First-principles data

| Crystal | System | Method | Remark | Isotropic N-14 hyperfine coupling of the atom with the most spin (charge state +2) [MHz] |
|---|---|---|---|---|
| O vacancy with added N near the amorphous La2O3/amorphous HfO2 interface | at a depth of 0.5 Å in amorphous HfO2 from interface 1 | DFT-HSE06 | one site in one model; this method missed its lab check | 30.2 |
| near-interface Ga vacancy in a pseudomorphic Al0.25Ga0.75N/GaN(0001) heterostructure | 3.5-Å depth in Al0.25Ga0.75N relative to interface 2, where Al0.25Ga0.75N meets the (000-1) N-face of GaN, 4 bonds to N | DFT-HSE06 | one site in one model; the defect moves or rebonds away from this site; this method missed its lab check | 54.6 |